[r2SCAN+rVV10] free-standing (111) slab of polar orthorhombic (Pca21) ZrO2 with 6 cation layers, P along c, 1 × (+OH⁻ positive face, +H⁺ negative face), 2 Gd-for-Zr substitution and 1 V_O per 46 Å² surface cell, dopants in the first cation layer at the P-tail face (remark: not checked against measurements; includes a lasting rearrangement of the host): mean effective coordination number (ECoN) of Gd = 6.0, mean Gd–ligand bond length = 2.301 Å, average net Bader charge per Gd atom = 2.12 e, Gd–Gd nearest-neighbour separation = 3.59 Å, shortest Gd–V_O distance = 2.04 Å, average change in bond vectors far from the dopants = 0.00 Å
[r2SCAN+rVV10] a free-standing (110) film of 6 cation layers cut from rutile (P42/mnm) TiO2, 2×1 cell, bare, doped with 2 Gd for Ti and 1 O vacancy per 38 Å² cell, dopants in the middle layers (remark: not checked against measurements): mean effective coordination number (ECoN) of Gd = 6.85, mean Gd–ligand bond length = 2.330 Å, average net Bader charge per Gd atom = 2.12 e, Gd–Gd nearest-neighbour separation = 3.99 Å, shortest Gd–V_O distance = 1.38 Å, average change in bond vectors far from the dopants = 0.02 Å